Simulation summary

Task: estimate the r2SCAN result for CrHfMn (space group Imma).
Answer: magnetisation 0.012 T and spin polarisation at Fermi level 6 %

Task: estimate the r2SCAN result for MnPZr (space group P2<sub>1</sub>/m).
Answer: volume 15.0 Å³ per atom

Task: estimate the r²SCAN+rVV10 result for AlBa<sub>2</sub>SbTe<sub>5</sub> (space group Cmc2<sub>1</sub>).
Answer: elastic constant (C44) 12.8 GPa, elastic constant (C55) 31.4 GPa and elastic constant (C66) 20.5 GPa

Q: What does r2SCAN give for CaCoRhSi<sub>2</sub> (space group I-4m2)?
A: The elastic constant (C11) is 246 GPa, the elastic constant (C12) is 95.7 GPa, the elastic constant (C13) is 69.9 GPa, the elastic constant (C33) is 186 GPa, the elastic constant (C44) is 85.1 GPa and the elastic constant (C66) is 114 GPa.

Q: What does r2SCAN give for Au<sub>3</sub>Ba<sub>5</sub>Sr (space group P2/m)?
A: The electrons per atom (filled shells, Ba 5p) is 6.0, the band centre from the Fermi level (filled shells, Ba 5p) is -14.64 eV, the electrons per atom (filled shells, Au 5d) is 9.9 and the band centre from the Fermi level (filled shells, Au 5d) is -4.89 eV.

Task: estimate the r2SCAN result for GePdRhTi (space group I-4m2).
Answer: field gradient Vzz (Ti) 0.78 ×10²¹ V/m², field gradient's asymmetry (Ti) 0.01, quadrupole coupling size (Ti) 4.68 MHz, highest NQR line (Ti) 1.00 MHz, field gradient Vzz (Rh) 0.56 ×10²¹ V/m² and field gradient's asymmetry (Rh) 0.04

Q: What does r2SCAN give for FeMnTiW (space group F-43m)?
A: The formation energy is -0.01 eV per atom.

Q: What does r2SCAN give for Sc2HfIr9 (space group P4/mmm)?
A: The width of hyperbolic range is 0.00 eV and the mean interband ε2 from 800 to 2500 nm is 51.

Task: estimate the r2SCAN result for In<sub>4</sub>MgSn<sub>3</sub> (space group Immm).
Answer: volume 26.4 Å³ per atom

Q: What does r2SCAN give for GaIrNb<sub>6</sub> (space group Pm-3)?
A: The elastic constant (C11) is 370 GPa, the elastic constant (C12) is 120 GPa and the elastic constant (C44) is 75.6 GPa.

Task: estimate the r2SCAN result for AuCa<sub>5</sub>Pd<sub>2</sub> (space group I4/mcm).
Answer: formation energy -0.64 eV per atom

Q: What does r2SCAN give for In<sub>6</sub>SnSr<sub>2</sub> (space group P-3m1)?
A: The bulk modulus is 41 GPa.

Q: What does r2SCAN give for CsCuDy<sub>2</sub>S<sub>4</sub> (space group Cmcm)?
A: The mean electron effective mass is 0.62 electron masses.

Task: estimate the r2SCAN result for cubic Laves phase Co<sub>2</sub>Y.
Answer: reflectance (450 nm) 52 %, reflectance (550 nm) 60 %, reflectance (633 nm) 56 % and reflectance (650 nm) 57 %

Q: What does r2SCAN give for AlCaNiSi<sub>2</sub> (space group I-4m2)?
A: The plasma frequency is 4.32 eV, the rms Fermi velocity is 6.90 ×10⁵ m/s, the resistivity times mean free path is 18.8 ×10⁻¹⁶ Ω m², the lowest plasma frequency is 3.57 eV, the highest plasma frequency is 4.65 eV and the resistivity times mean free path along best axis is 16.9 ×10⁻¹⁶ Ω m².

Q: What does r2SCAN give for Ca<sub>8</sub>Mg<sub>2</sub>Sn (space group Immm)?
A: The permittivity at 633 nm (ε1) is -5.8 and the permittivity at 633 nm (ε2) is 8.4.